First-principles data

r2SCAN ΔSCF on r2SCAN+rVV10 geometries run on bare amorphous InGaZnO4, Cl atom (in Cl5Si2; bonded to Si; one of 4 alike) of reacted Si2Cl6 (split into Cl5Si2 (on O and Zn) and Cl (on Ga)), coverage 0.86 per nm² (remark: its lab check passed, but had no case like this; one small patch, and a learned potential made the glass; other products may be lower) finished: Cl 2p3/2 binding energy (referenced to the vacuum level of the adsorbate-free surface, calibrated to one measured line) = 205.68 eV
r2SCAN run on tetragonal GeO2, copper-on-germanium substitution (remark: this charge state isn't settled) finished: d_min(Cu–O), q = -2 = 1.96 Å, Δr(Cu) from the lattice site, q = -2 = 0.00 Å
ωB97X-D3(BJ) run on gaseous IrCp(C2H4)(CO), name: carbonyl(cyclopentadienyl)(ethylene)iridium finished: zero point energy (ZPE) = 4.061 eV
r2SCAN-D4/SMD//B3LYP-D4 run on SiH(OH)-Si + F⁻ reaction in water (Si–Si cleavage, (100)-like edge of the H-capped Si10 cage), 3 further explicit waters, etchant at 1 mol/L, associative path (remark: this method missed its lab check) finished: Gibbs free energy of activation ΔG‡ at 25 °C for the greatest climb from the reactants or any previously reached minimum = 45.4 kJ mol⁻¹, per-bond log10 TST rate (rate in s⁻¹) for 1 M etchant at T = 25 °C = 4.8
HSE06+D3(BJ) run on complex of added H and an O dangling bond (two Al nearest neighbors) in the vicinity of the a-Al2O3/single-layer MoS2 interface, 1.7 Å into the amorphous Al2O3 from interface 1 (remark: one site in one model; a lower structure may be missing; not checked against measurements) finished: passivation reaction energy (negative if exothermic) exchanging atoms with H2 molecules (Fermi level at mid-gap of monolayer MoS2) = -2.38 eV
r2SCAN ΔSCF on r2SCAN+rVV10 geometries run on clean (111) surface of copper, C atom (bonded to 2 H, C and I) of intact adsorbed EtI, coverage 1.14 per nm² (remark: not checked against measurements) finished: core-level C 1s binding-energy shift (relative to C bonded to 2 H, C and I in gaseous EtI, after adding the adsorbate-free surface's work function) = -2.45 eV, initial-state part of the C 1s shift (relative to C bonded to 2 H, C and I in gaseous EtI, after adding the adsorbate-free surface's work function) = 1.11 eV, final-state (screening) part of the C 1s shift (relative to C bonded to 2 H, C and I in gaseous EtI, after adding the adsorbate-free surface's work function) = -3.56 eV
r2SCAN-D4//ωB97X-D3(BJ) run on gas-phase dissociative electron attachment e⁻ + Ni(iPr-amd) → Ni + iPr-amd⁻, iPr-amd: N,N'-diisopropylacetamidinato (remark: not checked against measurements; an electronic state is unsure) finished: 0 K thermochemical limit for the reaction = 1.41 eV
ωB97M(2)//PBE0-D3(BJ) run on gas-phase reaction [MnBr2]2 → 2 MnBr2 (remark: not checked against measurements; a ground state's spin is unsure) finished: ΔH_diss(298 K) = 147.8 kJ mol⁻¹
HSE06 run on YPd (Cmcm) (remark: not checked against measurements) finished: ballistic-limit conductance per cross-sectional area, current crossing the (001) plane = 0.738 ×10¹⁵ S/m², ballistic-limit conductance per cross-sectional area, current crossing the (100) plane = 0.546 ×10¹⁵ S/m², ballistic-limit conductance per cross-sectional area, current crossing the (010) plane = 0.393 ×10¹⁵ S/m², ballistic-limit conductance per cross-sectional area, current crossing the (110) plane = 0.550 ×10¹⁵ S/m², ballistic-limit conductance per cross-sectional area, current crossing the (101) plane = 0.676 ×10¹⁵ S/m², ballistic-limit conductance per cross-sectional area, current crossing the (011) plane = 0.693 ×10¹⁵ S/m²
B2GP-PLYP-D3(BJ)//ωB97X-D3(BJ) run on gas-phase dissociation GaH2(OSiMe3) → GaH(OSiMe3) + H (remark: not checked against measurements) finished: energy required to break the bond at T = 0 K = 3.26 eV
r2SCAN+rVV10 run on a-HfO2 with a surface OH coverage of 6.7 per nm², 3-hexyne adsorbed, 1.19 nm² cell (remark: one patch of a glass that a learned potential made) finished: shortest carbon–hafnium distance, from the molecule to the surface = 2.91 Å, Q_Bader(adsorbate) = 0.02 e
PBE0-D3(BJ)//ωB97X-D3(BJ) run on gas-phase ion-pair formation e⁻ + Ni(CO)2(NCMe) → Ni(CO)(NCMe)⁻ + CO⁺ + e⁻, NCMe: acetonitrile (remark: not checked against measurements; the double hybrid and the other functionals disagree) finished: 0 K thermochemical limit for the reaction = 14.89 eV
RPBE on rescaled r2SCAN geometries run on TiN (Fm-3m), S at a vacancy trap on the Ti sublattice (remark: not checked against measurements; the small cell strains the interstitial, raising its energy) finished: log₁₀(N_vac/N_host) for a trapped S fraction of 0.5 at T = 100 °C = -26.7, log₁₀(N_vac/N_host) for a trapped S fraction of 0.5 at T = 400 °C = -15.2, log₁₀(N_vac/N_host) for a trapped S fraction of 0.5 at T = 800 °C = -9.8
r2SCAN+rVV10//rev-vdW-DF2 run on reaction Hf(N(CH3)2)(NH)* → Hf(N(CH3)2)N* + H* on Hf/N-terminated HfN(100) (remark: this method puts whole depositions too far uphill; the program warned about an electronic state) finished: reaction energy relative to isolated adsorbed species, without coadsorbate interactions = 0.32 eV
r2SCAN run on bixbyite In2O3 (Ia-3), Co on In's site, S6-symmetric In site, neutral finished: Co displacement from the ideal lattice site = 0.00 Å
RPBE-D3//r2SCAN+rVV10 run on Zr(NEtMe)4 adsorbed on bare Si(100), with buckled dimers (p(2×2)), coverage 0.42 per nm², intact (remark: the same calculation in r2SCAN+rVV10 missed its lab check; partly dissociated, with a bond stretched by over 18%) finished: adsorbate binding energy Eb (more negative = stronger binding) = -3.48 eV
RPBE + transition-state theory with a kT/h prefactor run on a regular Ga-O bond near the interface of amorphous HfO2 on amorphous InGaZn4O7, 2.1 Å into the amorphous InGaZn4O7 from interface 1, total charge 0, reaction: Ga-O + H2 → Ga-H + H-O (remark: one path at one site in one model; not checked against measurements) finished: log10 of the forward rate constant (s⁻¹) from the ZPE-corrected barrier at 125 °C = 10.9, log10 of the forward rate constant (s⁻¹) from the ZPE-corrected barrier at 400 °C = 12.0
RPBE//rev-vdW-DF2 run on reaction Mo(N(CH3)2)3N* → Mo(N(CH3)2)2N* + N(CH3)2* on Mo/N-terminated β-Mo2N(001) finished: forward activation barrier from the adsorbed reactant = 0.57 eV
optB88-vdW//rev-vdW-DF2 run on the reaction Ru(cod)(CO)2* → Ru(CO)2* + cod* on Ru(0001), cod: 1,5-cyclooctadiene (remark: this method puts whole depositions too far uphill) finished: reaction energy relative to isolated adsorbed species, without coadsorbate interactions = 0.28 eV
RPBE run on L12 ScGa3 finished: lattice constant a = 4.1678 Å; vs lab value: a = 4.095 Å (AuCu3 type)
RPBE run on lone Ta adatom on the bare (001) facet of tetragonal W2N (isotypic with β-Mo2N) (remark: the same calculation in r2SCAN+rVV10 missed its lab check on metal adatoms; the adatom is metastable, as it's lower once it enters or rearranges the surface; the surface is metastable, as it has a lower form) finished: energy of adsorption from the free atom (negative for stable adsorption) = -5.786 eV
r2SCAN run on amorphous In-Ga-Zn oxide (In:Ga:Zn = 2:1:1), O atom (bonded to 2 In and 1 Ga; 1.78 Å from the defect) at interstitial H (charge +1; as a hydroxyl; nearest metals In at 2.4 Å, In at 2.5 Å, Ga at 2.6 Å, In at 2.8 Å and In at 3.0 Å) (remark: not checked against measurements; a learned potential made the glass; without the cell's charged background, about 0.2 eV higher per unit of positive charge; with the core hole its sign may differ) finished: ΔEB(O 1s, initial state) with respect to the pristine-film O average = 0.34 eV, O 1s binding energy shift in the initial-state approximation, relative to the same atom without the defect = 0.34 eV
rev-vdW-DF2 run on MoSi2(10-11) surface reaction MoO(OH)* → MoO2* + H* (hexagonal crystal structure, Si-terminated slab) finished: stretched O-H bond length in the TS geometry (bond breaking) = 1.39 Å, ν‡ (magnitude of the imaginary frequency, fixed slab) = 1236 cm-1, net Bader charge of the adsorbate at the transition state = -1.84 e, zero-point energy correction to the forward activation energy = -0.17 eV
LDA on r2SCAN+rVV10 geometries run on polar Pca2_1 Hf0.5Zr0.5O2(001) slab between the N faces of two WN(0001) electrodes shorted together, 8 cation planes thick, ordered alloy, NiAs-type WN strained to fit the film, abrupt single-domain model, polarization counted from cubic fluorite (remark: not checked against measurements; the electrode is strained by up to 7.2%; the relaxation didn't fully converge; an electrode reconstructed) finished: electric field in the film perpendicular to the interfaces (positive in the polarisation direction) = 7.6 MV/cm
PBE0-D3(BJ) run on gas-phase reaction BH3(OMe2) → BH3 + Me2O finished: initial-state B-O bond length for the ligand that is lost = 1.630 Å, sum of Wiberg-Mayer bond orders to the leaving ligand = 0.60, reciprocal of the compliance constant of the bond that breaks = 141 N/m, q_Bader(leaving ligand) in the reactant = 0.04 e, electronic dissociation energy to frozen fragments = 148 kJ mol⁻¹
r2SCAN+rVV10 run on bare, unpassivated (101) surface of the anatase polymorph of TiO2, surface O atom (bonded to 2 Ti, and to Hf of the adsorbate; level with the adsorbate-free surface's top heavy atom; one of 2 alike) beside the adsorbed product of the step HfCl3* → HfCl2* + Cl* (earlier: HfCl4 dissociates at its bond to Cl), coverage 0.86 per nm² (remark: the product may have lower forms) finished: O-Ti bond length (min) = 1.91 Å, longest O-Ti bond distance = 2.05 Å, O(surface)-Hf(adsorbate) bond distance = 2.03 Å
ωB97X-D3(BJ) run on gaseous Hf(Si(OSiH3)3)(CH3)Cp2 finished: total dipole moment = 4.08 D
r2SCAN on r2SCAN+rVV10 geometries run on dried amorphous SiO2, with strained, exposed Si and 1.4 free OH per nm², C atom (bonded to N and 2 C; C-N 1.37 Å, C-C 1.39 to 1.40 Å) of intact adsorbed benzotriazole, coverage 0.69 per nm² (remark: one small patch, and a learned potential made the glass; the surface is metastable, as it has a lower form) finished: Q_Bader of C (ground state) = 0.52 e, Bader charge on core-ionised C, counting the hole's positive charge = -0.80 e, gain in QTAIM electron population of the adsorbate due to the core hole (exaggerates the charge transfer) = 0.10
rev-vdW-DF2//r2SCAN+rVV10 run on bare tungsten(110), MoCl5 adsorbed on a full inhibitor layer of ethanethiol (bound by EtSH → C2H5S* + ½ H2; 6.1 per nm²), 1.48 nm² cell (remark: not checked against measurements; the adsorbed precursor is ionized, so this holds only at about one per cell) finished: molecular adsorption energy (negative if bound) = -1.39 eV
r2SCAN run on amorphous InGaZnO_x (In/Ga/Zn molar ratio 1/2/1), 18 Zn atoms, defect-free, quenched sample 3 (remark: not checked against measurements; a learned potential made the glass) finished: initial-state Zn 1s XPS shift (std. dev. over atoms) = 0.33 eV, most negative Zn 1s core-level binding-energy shift from the average (initial-state approximation) = -0.43 eV, largest upward shift of the Zn 1s core-level binding energy from its site-averaged value (initial-state model) = 0.74 eV
r2SCAN+rVV10//rev-vdW-DF2 run on decomposition of adsorbed TiCl4 to adsorbed TiCl3 and adsorbed Cl on silicon-terminated C54 TiSi2(111) with 17.6 preadsorbed titanium atoms per square nanometer, 1.36 nm² cell (remark: the same calculation in rev-vdW-DF2 missed its lab check on clean surfaces' barriers; the program warned about an electronic state) finished: transition-state energy referenced to the vapor-phase reactant = -5.91 eV, change in apparent activation energy relative to the clean surface, both measured from the gas phase = -5.38 eV
RPBE//r2SCAN+rVV10 run on otherwise H-passivated Ge(110) surface, reaction BH3(g) → BH2* + H* (dissociative adsorption) at two bonded surface atoms (bare Ge and bare Ge), 1.36 nm² cell (remark: not checked against measurements) finished: adsorption energy before reaction (negative if bound) = -0.54 eV, ΔE_rxn from the separated reactants to the product = -0.70 eV